DFT results

dried amorphous SiO2, with strained, exposed Si and 1.4 free OH per nm², reaction SiMe3(NMe2) → SiMe3* + NMe2* (opening one of the surface's Si-O bonds; SiMe3(NMe2) = (dimethylamino)trimethylsilane), 1.45 nm² cell | r2SCAN+rVV10 (remark: one patch of a glass that a learned potential made; the slab has a lower form) | bond distance of the new Si-O bond in the final state: 1.65 Å | bond distance of the new N-Si bond in the final state: 1.69 Å